Simulation summary

MnCo2Pb (Fm-3m), +1.5% uniaxial strain along [001], other dimensions held by LDA → net moment 1.27 μB per atom
Cu2As2O7 (C2/m, No. 12), [001] axis strained uniaxially by +1.6% by r²SCAN → net moment 0.18 μB per atom
L12 Fe3Al (Pm-3m) by PBEsol → net moment 1.69 μB per atom [experimental value: Fe3Al (Fm-3m): saturation moment per atom = 1.3 μB]
Cr2CoGe (F-43m, No. 216) by r²SCAN (remark: doubtful) → net moment 0.26 μB per atom
VPd3 (P63/mmc, No. 194) by HSE06 → net moment 0.52 μB per atom
MnFe2CoNi (Fmm2, No. 42), [010] axis strained uniaxially by +1% by vdW-DF2 → net moment 1.39 μB per atom
Zr4CrN5 (R-3m), +3.6% uniaxial strain along [0001], other dimensions held by PBEsol (remark: doubtful) → net moment 0.21 μB per atom
Ni2Cu (P2/m) by r²SCAN → net moment 0.37 μB per atom
Co2NiSn (P4/mmm) by GAM → net moment 0.80 μB per atom
Tl2RhF6 (Fm-3m, No. 225) by PBEsol → net moment 0.11 μB per atom
GdNiGa4Ge2 (R-3m, No. 166) by r²SCAN → net moment 0.87 μB per atom
U2RhIn8 (P4/mmm, No. 123) by LDA (remark: not the ground state) → net moment 0.44 μB per atom
YCuF6 (R-3m, No. 166) by PBEsol+SOC → net moment 0.25 μB per atom
CoCuAuNi2 (P4mm, No. 99) by HSE06 (remark: doubtful: the cell isn't fully relaxed) → net moment 0.83 μB per atom
Mn4Pt2CuAg (C222) by HSE06 (remark: doubtful: the result may have an error that comes from the set-up or the analysis) → net moment 0.02 μB per atom
Li2InNiF8 (Cmmm), at 9 GPa by LDA+U → net moment 0.25 μB per atom